Computed values

At the GGA-PBEsol level, the (010) surface of La2AgSi2 (C2/m) (6.6 Å film) shows a mean nearest-neighbor separation of 2.718 Å, a vertical distance between the film's topmost and bottommost nuclei of 4.583 Å and a separation of the closest pair of atoms of 2.344 Å.

According to HSE, the (110) surface of Hf5Mn4Ru (P4/mmm, no. 123) (thickness t = 6.7 Å) (remark: doubtful: it includes the strain energy of another functional's geometry) has a specific surface energy of 1.78 J/m².

At the r2SCAN+rVV10 level, a neutral Al monovacancy (site 2 of 2) in montebrasite (LiHAlPO5) (36-atom cell, chemical potentials of the pure elements) shows a formation enthalpy of 14.20 eV.

According to SG4, BeOsSi (I4mm, no. 107) has an electron band mass of 0.51 m0.

According to r²SCAN, a Co atom occupying a Ni lattice site in Mo3Ni (Pm-3n, no. 223) (substituted fraction x = 1/8) has an energy of substitution of 0.41 eV.

At the r²SCAN level, Y4CoNi2Ga (Pmm2, no. 25) shows a computed band gap of 0.00 eV.

According to OFR2, Nb8Pb (I4/mmm) has a density of states within about 0.4 eV of the Fermi energy of 1.065 states/eV per atom.

According to r2SCAN+D3(BJ)-ATM, Si substituting for Bi in LaBiAl2O6 (Imm2) (1 in 4) (remark: doubtful: the result may have an error that comes from the set-up or the analysis) has a largest local magnetic moment (spin contribution) of 0.195 μ_B.

At the r²SCAN level, Br substituting for S in Y6PtTe3S2 (C2/m) (1 in 8) shows an energy of substitution of 1.87 eV.

According to HISS+SOC, a (100) film of BaNi2Si (around 10 angstroms thick, outermost barium swapped out for lanthanum) has a computed band gap of 0.00 eV.

At the r2SCAN+D3(BJ) level, Ga4Se3S (Pmc21) shows a hole conductivity effective mass (directional harmonic mean) of 0.366 m0.

According to DFT-LDA, RuOs2P12 (P-1, no. 2) (remark: doubtful: it includes the strain energy of another functional's geometry) has an alloy formation enthalpy from the P-1 parent compounds OsP4 and RuP4 of 1.079 meV/atom.

At the r²SCAN level, the (100) surface of Au3Cu7 (C2/m, no. 12) (thickness t = 19.9 Å) shows an electron work function of 4.60 eV.

At the HSE level, Sc5PSe4 (I4/m, no. 87) shows a density of states within about 0.4 eV of the Fermi energy of 0.323 states/eV per atom.

According to r2SCAN+rVV10, a neutral Hf monovacancy (site 3 of 3) in Hf3Zr2VN6 (P4mm, no. 99) (48 atoms per supercell) (remark: not the ground state; doubtful) has a M_tot per cell of 8.732 μ_B.

According to HSE, Cs2AgCl7 (C2/m, no. 12) (remark: doubtful) has a computed widest DOS gap near the Fermi level E_F of 1.752 eV.

According to GGA-PBEsol, Co3In2O8 (C2/m, no. 12) has a density of states within about 0.4 eV of the Fermi energy of 0.617 states/eV per atom, a spin polarization near E_F of -32.37 %, a G_H of 69.24 GPa, an E_Hill of 185.3 GPa, a largest local magnetic moment (spin contribution) of 0.341 μ_B and a VRH Poisson's ratio of 0.339.

According to MACE-MPA-0 (machine-learned potential), TiAlCoCu2 (Cmcm, no. 63) has a G_H of 62.10 GPa, an E_Hill of 164.2 GPa, a maximum phonon frequency at Γ (simulation cell) of 328.6 1/cm, an alloy formation enthalpy from the I4/mmm parent compounds Ti2CoCu2 and Al2CoCu2 of -100.7 meV/atom, a VRH Poisson's ratio of 0.322 and a longitudinal sound speed in the polycrystalline material of 5.922 km/s.

At the AM05 level, a P atom occupying a Ge lattice site (site 12 of 12) in SnGe12Si3 (Pm, no. 6) (substituted fraction x = 1/24) (remark: doubtful: it includes the strain energy of another functional's geometry) shows an energy of substitution of -0.02 eV.

According to rev-vdW-DF2, ZrTi2Te6 (P-31m, no. 162) has a volume of 27.7 A^3/atom.

At the r²SCAN level, the (110) surface of MgIrRhAl (F-43m, no. 216) (thickness t = 6.4 Å) shows a specific surface energy of 2.15 J/m².

At the r²SCAN level, a Zn atom occupying a Pt lattice site in Mn3PtNi4 (Cmmm, no. 65) (substituted fraction x = 1/4) shows a cell length a of 5.471 Å, a b-axis lattice constant of 10.91 Å, a length of lattice vector c of 3.300 Å, a doped-site bond distance d_avg, averaged over the 12 nearest neighbours of 2.583 Å and a volume change per atom of -0.871 %.

At the r²SCAN level, a Zn atom occupying an In lattice site (site 3 of 4) in In4AlP4As (Imm2, no. 44) (substituted fraction x = 1/12) shows an energy of substitution of 0.87 eV.

At the optB86b-vdW level, the (110) surface of LiBi (P4/mmm, no. 123) (thickness t = 11.8 Å) shows a density of states within about 0.2 eV of the Fermi energy of 0.393 states/eV per atom.